First-principles data

Cu2CdSiTeSe3 (Cm); r²SCAN; E_f: -0.40 eV atom⁻¹
Hf2Ir2Rh5Sb7Ta4 (P1, no. 1); r²SCAN; E_f: -0.72 eV atom⁻¹
Al3O6Sc (Pna21, no. 33); r²SCAN; E_f: -3.41 eV atom⁻¹
C17KSc22 (P-1, no. 2); r²SCAN; E_f: -0.52 eV atom⁻¹
HfRu2Sc (Fm-3m, no. 225); r²SCAN; E_f: -0.76 eV atom⁻¹
Mg3O8V2 (P21/c, no. 14); r2SCAN+U; E_f: -2.74 eV atom⁻¹
InO6Sb3 (P-1, no. 2); HSE06; E_f: -1.31 eV atom⁻¹
As2Cu3Mn (P4mm, no. 99); r²SCAN; E_f: -0.11 eV atom⁻¹
Ca2GeI2Sr (C2, no. 5); r2SCAN+rVV10; E_f: -1.31 eV atom⁻¹
CaHg2Pd9 (R-3m, no. 166); r²SCAN; E_f: -0.19 eV atom⁻¹
SnSr (Cmcm, no. 63); r²SCAN; E_f: -0.80 eV atom⁻¹
NaS4SiSr4 (Ccce, no. 68); r²SCAN; E_f: -1.96 eV atom⁻¹
Ba5O13Sn4 (P4/mmm, no. 123); r²SCAN; E_f: -2.51 eV atom⁻¹
AlAuI4 (I-4, no. 82); HSE06; E_f: -0.57 eV atom⁻¹
Si2W (C2/m, no. 12); GGA-PBEsol; E_f: -0.41 eV atom⁻¹; vs expt.: Si2W (tetragonal, I4/mmm): formation enthalpy -22.4 kcal/mol
Ge4Li7NaS8Se8Zn4 (P1, no. 1); r2SCAN+rVV10; E_f: -0.95 eV atom⁻¹
Co2NiCuAl6 (P3m1); r²SCAN; E_f: -0.44 eV atom⁻¹
Ga3Sc (I4/mmm, no. 139); r²SCAN; E_f: -0.48 eV atom⁻¹
Heusler Pd2ZrAl (Fm-3m); r²SCAN; E_f: -0.83 eV atom⁻¹
LiInHf2S6 (I41/amd); r2SCAN+rVV10; E_f: -1.51 eV atom⁻¹
Al4As6Ga2H (P1, no. 1); r2SCAN+rVV10; E_f: -0.41 eV atom⁻¹
AlAu2InS4 (I-42m, no. 121); r2SCAN+rVV10; E_f: -0.51 eV atom⁻¹
GeHfO32W7Y7 (P1, no. 1); r2SCAN+U; E_f: -2.88 eV atom⁻¹
Pd3Tl3Bi4 (I-43d); r2SCAN+rVV10; E_f: -0.07 eV atom⁻¹